First-principles data

crystal, space group, system, functional, remark, conduction-band effective mass [m₀]
ordered Hf0.5Ti0.5O2, Pmmm, "+2.25% shear, axes [100] and [001]", GGA-PBEsol, doubtful, 0.95
ordered SnSe1.25S0.75, Cm, +1% equibiaxial strain in (010), LAK, -, 0.37
LaLuAl2O6, I-42m, -, GGA-PBEsol, -, 0.72
SnBr2, Pnma, -, rev-vdW-DF2, doubtful, 0.92
CsLiSO, P3m1, at the lattice parameters of RbLiSO, r²SCAN, -, 0.73
CSi3O8, P3m1, -, LDA, -, 0.61
ordered In0.5Ga0.25Al0.25P, R3m, -, LDA, -, 0.10
Mg4ZrN4, P-43m, "biaxially strained by +1.5% in the (001) plane, cell otherwise fixed", TPSS, -, 0.35
MgSnO2, P2_1/m, -1% strain applied along the [010] axis, revPBE+D3(BJ), -, 0.59
Tl2TeI6, Fm-3m, -, LDA, -, 0.19
Ga2AlAs3, Imm2, -, LDA, -, 0.05
Ta2O5, Pmm2, +2.4% equibiaxial strain in (001), GGA-PBEsol, -, 0.54
CuCrS2, R-3m, "uniaxial ε_[0001] = -3%, ε_⊥ = 0", GGA-PBEsol, -, 0.84
ordered Ge0.5Si0.5O2, Cm, -2% equibiaxial strain in (100), GGA-PBE, -, 0.65
Ga3LuO6, R3, -, revPBE, -, 0.25
CuCd2GaS4, I-42m, -, r²SCAN, -, 0.15
ScAl3O6, R-3, -, LDA, doubtful, 2.44
GaSc5N6, P-6m2, +1.5% uniaxial strain along [0001], r²SCAN, -, 0.57
Sr3Ti2SnO9, P4/mmm, -1.2% uniaxial strain along [100], GGA-PBEsol, -, 0.60
ordered Mg0.25Zn0.75S0.5Se0.5, P3m1, -, optB88-vdW, -, 0.16
Mg3CdZn2Se6, P3m1, -, r²SCAN, -, 0.16
ordered Mg0.25Cd0.25Zn0.5S, P3m1, -, mBJ, -, 0.30
Ga2B3P5, Imm2, "uniaxial ε_[001] = +2.4%, ε_⊥ = 0", r²SCAN, -, 0.33
YAl3O6, C2/m, -, r²SCAN, -, 0.41
ordered Mg0.25Zn0.75O, P3m1, -, LDA, -, 0.20
theta-Al2O3, -, -4.5% equibiaxial strain in (001), LDA, -, 0.45
Pb2ZrSnO6, Pmm2, -, GGA-PBE, -, 0.47
Sr3HfZr2O9, Cmmm, -, GGA-PBEsol, -, 0.49
Mg2CaHgSe4, R3m, -, GGA-PBE, -, 0.31
orthorhombic BiF3, -, "biaxially strained by -4.5% in the (001) plane, cell otherwise fixed", GGA-PBE, doubtful, 1.44
LuInGa2O6, R3, "+1.6% biaxial strain in the (0001) plane, other dimensions held", PBEsol+D3, -, 0.24
Ce2ZrO6, Immm, +0.5% equibiaxial strain in (100), GGA-PBE, doubtful, 5.19